Calculated properties

r²SCAN run on monoclinic MnCoSi₂ (space group #12) finished: near-Fermi-level density of states (DOS, window half-width ≈ 0.4 eV) = 0.267 states/eV per atom, Voigt–Reuss–Hill shear modulus = 125.2 GPa, isotropic Young's modulus in the Voigt–Reuss–Hill (VRH) scheme = 322.1 GPa, Poisson's ratio (Voigt–Reuss–Hill average) = 0.286, polycrystalline longitudinal sound velocity = 7.826 km s⁻¹, transverse wave speed c_T in a polycrystalline solid = 4.281 km s⁻¹
r²SCAN run on Ba2ScSnO6 (space group Fm-3m), neutral Sn interstitial, 30-atom cell finished: largest atomic shift in the host crystal = 1.945 Å
PBEsol run on orthorhombic Y₂Au₄Zn₅ (space group #69) finished: near-Fermi-level density of states (DOS, window half-width ≈ 0.4 eV) = 0.353 states/eV per atom
PBEsol run on cabriite (Pd₂CuSn) finished: near-Fermi-level density of states (DOS, window half-width ≈ 0.4 eV) = 0.457 states/eV per atom
SevenNet-l3i5 (machine-learned potential) run on monoclinic Ta₄Nb₄Cr₁₂Co₃Ni (space group #12) finished: bulk modulus = 214 GPa
PBEsol run on triclinic Ga₂NP (space group #1) (remark: doubtful: it relaxed to a cell whose proportions differ from the given one's by over 8%) finished: conduction-band effective mass = 0.10 mₑ
r²SCAN run on rhombohedral Ti₆Co₇(10-11) (space group #166), 12.1 Å film (remark: doubtful) finished: work function φ = 4.0 eV
r²SCAN run on hexagonal Na₃Sr₃AsPSb (space group #174) finished: conduction-band effective mass = 0.22 mₑ
PBEsol run on monoclinic CoRh₃Pt₂Al₈ (space group #8) finished: V/N = 14 Å³ per atom
r²SCAN run on hexagonal ZrTiGe (space group #189) finished: near-Fermi-level density of states (DOS, window half-width ≈ 0.2 eV) = 0.576 states/eV per atom
PBEsol run on orthorhombic In₂PSb (space group #46) finished: minimum optical phonon frequency ω_min at the Γ point (imaginary modes negative) = 30.08 1/cm
r²SCAN run on tetragonal Pd₉Al₂Bi (space group #123), Ag substitutional on Pd (AgPd) (site 1 of 4), 1 in 36 finished: length of lattice vector a = 3.987 Å, lattice parameter c = 11.67 Å, average distance from the impurity site to the 12 nearest atoms = 2.899 Å, lattice volume change on a per-atom basis = 0.442 %
PBEsol+DMFT run on trigonal IrCo(10-10) (space group #164), 6.9 Å film finished: maximum long-time d-shell magnetic moment in the paramagnetic phase = 1.221 μB, max. instantaneous d moment = 1.769 μB, mass enhancement m*/m = 2.442
r²SCAN run on orthorhombic Hf₆CoPd₂ (space group #38) finished: calculated VBM–CBM gap = 0.0 eV
HSEsol run on Rh₂Ge, (100) thin film, about 11 Å thick, with Au for the outermost Rh finished: work function φ = 4.6 eV
PBEsol run on orthorhombic Ta₆Mo₅Co (space group #71) finished: near-Fermi-level density of states (DOS, window half-width ≈ 0.4 eV) = 0.629 states/eV per atom, Voigt–Reuss–Hill shear modulus = 103.8 GPa, isotropic Young's modulus in the Voigt–Reuss–Hill (VRH) scheme = 272.9 GPa, Poisson's ratio (Voigt–Reuss–Hill average) = 0.314, polycrystalline longitudinal sound velocity = 5.208 km s⁻¹, transverse wave speed c_T in a polycrystalline solid = 2.712 km s⁻¹
r2SCAN+rVV10 run on monoclinic AgAl (space group #11), neutral Ne in an interstitial position (Neᵢ), 32-atom cell finished: near-Fermi-level density of states (DOS, window half-width ≈ 0.4 eV) = 0.221 states/eV per atom
PET-OMat-S+D3(BJ) (machine-learned potential) run on Hf2SnS6 (space group P-31m), sheet, 1 layer finished: heat of formation = -1.2 eV atom⁻¹
r²SCAN run on tetragonal Hf₂Pd₃Ag(110) (space group #99), 9.7 Å film finished: calculated VBM–CBM gap = 0.0 eV
r²SCAN run on Ru2Ni3Al3Si2 (space group Amm2) finished: ρ = 7.145 g/cm^3, mean nearest-neighbour (NN) spacing = 2.444 Å, length of lattice vector a = 2.922 Å, unit-cell edge length b = 4.041 Å, lattice parameter c = 20.28 Å, mean Al–neighbor distance (14 nearest neighbors) = 2.670 Å
r2SCAN+D3(BJ) run on 2H-MoS2 (space group P63/mmc) finished: length of lattice vector a = 3.169 Å, lattice parameter c = 12.34 Å [experiment: a = 3.16 Å (bulk)]
r2SCANh run on high-temperature BaGeO₃ finished: calculated VBM–CBM gap = 5.2 eV
PET-OMat-S (machine-learned potential) run on tetragonal V₃W₂Al (space group #123) finished: V/N = 15 Å³ per atom
HSE06 run on rhombohedral Ga₂Al₃PAs₄(11-20) (space group #160), 8.0 Å film finished: surface energy per unit area = 0.8 J/m^2
r²SCAN run on triclinic In₆AlP₆As (space group #1) finished: calculated largest energy gap near the Fermi level = 1.150 eV, calculated HOMO-LUMO gap = 1.150 eV
HSE06 run on tetragonal Ba₂Sc₂Sb₂P(100) (space group #139), 9.8 Å film finished: calculated VBM–CBM gap = 0.0 eV
HSE06 run on monoclinic Ga₂Al₂NP₃(010) (space group #8), 9.1 Å film finished: conduction band minimum below the vacuum level = 4.1 eV
SG4 run on tetragonal MgCdHg₆S₈ (space group #111), Se substitutional on S (SeS) (next to 1 Cd and 3 Hg), 1 in 16 (remark: doubtful: it includes the strain energy of another functional's geometry) finished: ΔE_sub = 0.0 eV
r²SCAN run on monoclinic InAl₅ (space group #10) finished: length of lattice vector a = 4.158 Å, unit-cell edge length b = 4.090 Å, lattice parameter c = 6.533 Å, ρ = 3.945 g/cm^3, mean nearest-neighbour (NN) spacing = 2.826 Å, mean In–neighbor distance (12 nearest neighbors) = 2.957 Å
HSE06 run on trigonal Rb₂LiRhH₆(11-20) (space group #164), 8.9 Å film finished: conduction band minimum below the vacuum level = 1.8 eV
r²SCAN run on trigonal Li₃CeBi₂ (space group #164) finished: maximum site-projected spin moment = 1.056 μB
HSE06 run on hexagonal Sc₃RhAl₃Sn₂(10-10) (space group #189), 12.0 Å film finished: calculated VBM–CBM gap = 0.0 eV